{"formula": "pristine Si–O bond near the a-SiO2/a-InGaZnO4 interface (structural model 2)", "case": "2.1 Å into the amorphous SiO2 from interface 1, total charge 0, reaction: Si-O + H2 → Si-H + H-O", "xc": "r2SCAN", "remark": "one path at one site in one model; may include a change elsewhere in the stack; the reactants have a lower arrangement; only H's modes are counted; not checked against measurements", "zero-point energy contribution to the forward reaction barrier for hydrogen (¹H) [eV]": 0.078, "ZPE correction to the forward barrier (D) [eV]": 0.055, "ZPE correction to the reverse activation energy (H) [eV]": -0.097, "ΔE_ZPE,rev (D) [eV]": -0.068, "ZPE correction to the reaction energy (H) [eV]": 0.174, "change in reaction energy due to zero-point energy, deuterated [eV]": 0.123}